Simulation summary

| compound | case | theory | shortest C-W distance [Å] | Bader charge of the C solute [e] | expansion normal to the boundary, relative to the clean one [Å] |
|---|---|---|---|---|---|
| C at the Σ11(332)[1-10] STGB in bcc W | interstitial, 1.06 solute atoms per nm² | r²SCAN | 2.09 | -1.69 | 0.05 |